{"compound": "Zr36SiO36", "space_group": "Cm", "method": "DFT (PBEsol)", "volume [Å³/atom]": 12.7}
{"compound": "Ra7H12Cl2", "space_group": "P-6, No. 174", "method": "DFT (r2SCAN)", "shear elastic modulus [GPa]": 17, "Young's modulus of elasticity [GPa]": 43}
{"compound": "Y7GeSi8O27N", "space_group": "P1", "method": "PBE0", "total magnetic moment per atom [μB/atom]": 0.00}
{"compound": "Ca3N4 (calcium nitride)", "space_group": "P-1, No. 2", "method": "hybrid DFT (HSE06)", "theoretical lowest direct bandgap [eV]": 1.12}
{"compound": "Hg5Cd12GeSe6S12", "space_group": "Cm", "method": "DD-r2SCANH with spin-orbit coupling", "theoretical E_gap [eV]": 1.83}
{"compound": "KMg3Pd(AsO4)3", "space_group": "C2/c, No. 15", "system": "N_O", "method": "the study of a defect (r2SCAN, against HSE06's band edges, with one trapped carrier's self-interaction removed)", "acceptor PL peak energy [eV]": 1.24, "defect formation energy at mid-gap under the most favorable growth conditions [eV]": 3.64}
{"compound": "CoGa(BO3)2", "space_group": "R-3, No. 148", "method": "DFT (r2SCAN)", "density [g cm⁻³]": 4.99, "decomposition energy (negative if stable) [meV/atom]": 30, "cohesive energy [eV atom⁻¹]": 5.81}
{"compound": "BaHf3N4", "space_group": "R-3m", "method": "DFT (r2SCAN)", "volume [Å³/atom]": 13.5}